r2SCAN on r2SCAN+rVV10 geometries run on bare hexagonal La2O3(0001), Cl atom (bonded to Hf) of intact adsorbed HfCl4, coverage 0.83 per nm² (remark: a little less sure, as it converged slowly) finished: atoms-in-molecules (AIM) charge on Cl with the core vacancy present and its charge counted = 0.07 e, ΔN_Bader of the adsorbate (core-hole state minus ground state, overestimates charge transfer) = 0.16
r2SCAN run on an extra Cl atom in amorphous Ru80P20, in one cell, at the most stable site, with nearby atoms Ru 2.34, Ru 2.37, Ru 2.40, Ru 2.54, Ru 2.62, Ru 2.98 Å away (remark: a most stable site has a host atom moved to another place, and a lower one may have been missed; a learned potential made the glass) finished: AIM charge of Cl = -0.50 e, Cl partial volume (approx.) = 16.1 Å3, maximum host-atom displacement d_max (found for phosphorus) = 2.34 Å